First-principles data

compound	case	functional	remark	result
a-InGaZnO (In:Ga:Zn = 2:2:1)	O atom (bonded to 1 In and 2 Ga at 1.87 to 2.22 Å), no defects, quench #8	HSE06 on r2SCAN geometries	such values missed their lab check; a learned potential made the glass	¹⁷O quadrupolar coupling constant C_Q 6.89 MHz
wurtzite ZnO with 4.17% of the anions replaced by Se	Zn48O46Se2 cell at its equilibrium lattice parameters	r2SCAN+rVV10	-	mean atomic charge of Zn from Bader analysis 1.27 e; mean atomic charge of O from Bader analysis -1.29 e; mean atomic charge of Se from Bader analysis -0.90 e
gas-phase ion-pair formation e⁻ + AlCl2(OEt) → AlCl(OEt)⁺ + Cl⁻ + e⁻	-	PBE0-D3(BJ)//ωB97X-D3(BJ)	not checked against measurements	thermodynamic energy threshold E_thr at 0 K 8.61 eV
Y-doped rutile TiO2 with 2 Y replacing Ti and 1 O vacancy per 8 formula units	minimum-energy arrangement among those tried, cell and ions relaxed to zero stress, Imm2	PBEsol	not checked against measurements	lowest non-acoustic phonon frequency at the gamma point (23-atom cell, LO-TO splitting omitted) 48 cm⁻¹; maximum optical phonon frequency at Γ (23-atom cell, LO–TO splitting neglected) 809 cm⁻¹
a-InGaZnO (In:Ga:Zn = 1:3:2)	O atom (neighbours Ga at 1.85 Å (which has 4 O), Ga at 1.99 Å (4 O), Zn at 1.99 Å (4 O), In at 2.37 Å (5 O); 2.45 Å from the defect) at an O vacancy (charge 0; the missing O was bonded to 2 In and 1 Ga; nearest metals In at 1.6 Å, Ga at 1.9 Å, In at 2.0 Å, Ga at 3.2 Å and Ga at 3.2 Å)	r2SCAN with half a core hole	such values missed their lab check; a learned potential made the glass	O K-edge XAS onset shift vs. the same atom in the defect-free structure -1.05 eV; O K-edge XAS spectral centroid relative to that of the same atom in the absence of the defect -0.17 eV
bare W(110) slab	HfCl4 adsorbed on a full inhibitor layer of 2,2,6,6-tetramethyl-3,5-heptanedione (enol) (bound by Hthd → C11H19O2* + ½ H2; 1.3 per nm²), less one molecule per cell,, 1.48 nm² periodic slab, gas held at 10 Pa	transition-state theory on r2SCAN+rVV10	not checked against measurements; with estimated vibrations	log₁₀ of the equilibrium fractional surface coverage of the undissociated molecule at 250 °C, reactions excluded 0.0
process AgO(g) + e⁻ → Ag(g) + O⁺(g) + 2e⁻	-	B2GP-PLYP-D3(BJ)//ωB97X-D3(BJ)	not checked against measurements	thermodynamic energy threshold E_thr at 0 K 15.49 eV
B4 ZnO	oxygen–zinc divacancy (V_{O}–V_{Zn}), charge +2, spin 1, about Cs symmetry, nucleus: O with 3 Zn at 1.90 to 1.91 Å, 3.38 Å from the atom with the most spin	HSE06	-	Np↑ − Np↓ in the atom's PAW sphere 0.062 electrons